Simulation summary

According to PET-MAD-S 1.6 (machine-learned potential), rhombohedral W5Mo2 (R-3m, rhombohedral) has a VRH shear modulus G of 110.4 GPa, a Hill-averaged Young's modulus of 285.1 GPa, an elastic modulus C11 of 375.7 GPa, an elastic modulus C12 of 154.7 GPa, an elastic modulus C13 of 156.4 GPa and an elastic modulus C33 of 366.2 GPa.
According to GGA-PBEsol, trigonal RhC6N6H3 (P-31m, trigonal) (on the lattice of CoC6N6H3) has an effective mass of electrons of 1.46 mₑ.
According to r²SCAN, cubic Cd4FeHf (F-43m, cubic) (remark: not the ground state) has a net spin moment of 0.30 μB/atom.
According to PBEsol+DMFT, orthorhombic Mn2SrN3 (Cmcm, orthorhombic) (on the lattice of BaMn2N3) has a maximum dynamically screened moment of a d shell in the paramagnetic state of 0.530 Bohr magnetons, a largest instantaneous d-shell magnetic moment of 2.009 Bohr magnetons and a quasiparticle mass enhancement of 1.604.
According to GGA-PBEsol, monoclinic CdZnMg2O4 (C2/m, monoclinic) has an effective mass of electrons of 0.24 mₑ.
According to GGA-PBEsol, monoclinic MoTiZr2N4 (P2/m, monoclinic) (+3% biaxial strain in the (100) plane) has a cell volume per atom of 11.0 Å³/atom.
According to rVV10, C24H18N6 (P-1) (at 0.5 GPa) (remark: doubtful: the gap is so narrow that the bands may be crossed or inverted) has a calculated Eg^dir of 0.159 eV.
According to GGA-PBEsol, monoclinic Pd3PtP (C2/m, monoclinic) (+2% biaxial strain in the (001) plane) has a cell volume per atom of 15.2 Å³/atom.